Computed values

Compound & Case & Method & Remark & Result \\
\hline
subsurface interstitial H under the Mo/Si-terminated tetragonal MoSi2(110) surface & the most weakly bound atom of an adsorbed layer of 9.3 H atoms/nm² (5 per cell), with the others left on the surface, most stable site 2.15 to 4.3 Å deep & rev-vdW-DF2 & - & h_H above the clean-surface top atomic plane -3.36 Å; distance from the hydrogen atom to its nearest silicon neighbor 1.79 Å; distance from the hydrogen atom to its nearest molybdenum neighbor 1.84 Å; nearest-neighbor H–H distance between this atom and the rest of the layer 4.86 Å; Bader effective charge of H -0.53 e \\
interstitial H in the subsurface of Si-terminated ZrSi$_2$(021) & axes c < a < b, 1.6 H atoms/nm², most stable site 2.58 to 5.16 Å deep & rev-vdW-DF2 & - & h_H above the clean-surface top atomic plane -3.78 Å; distance from the hydrogen atom to its nearest silicon neighbor 1.66 Å; distance from the hydrogen atom to its nearest zirconium neighbor 2.07 Å; Bader effective charge of H -0.62 e \\
transition-state structure for H diffusing into the Ru(10$\bar{1}$0) slab & the most weakly bound atom of an adsorbed layer of 10.1 H atoms/nm² (7 per cell), with the others left on the surface, between its most stable site up to 2.15 Å deep and that 2.15 to 4.3 Å deep & rev-vdW-DF2 & the saddle leads to a state with another adatom moved & h_H above the clean-surface top atomic plane -2.41 Å; distance from the hydrogen atom to its nearest ruthenium neighbor 1.67 Å; nearest-neighbor H–H distance between this atom and the rest of the layer 4.01 Å; Bader effective charge of H -0.19 e \\
H/Mo(100) & the most weakly bound atom of an adsorbed layer of 10.1 H atoms/nm² (8 per cell), with the others left on the surface, most stable site & rev-vdW-DF2 & - & h_H above the clean-surface top atomic plane 1.10 Å; distance from the hydrogen atom to its nearest molybdenum neighbor 1.88 Å; nearest-neighbor H–H distance between this atom and the rest of the layer 2.37 Å; Bader effective charge of H -0.40 e \\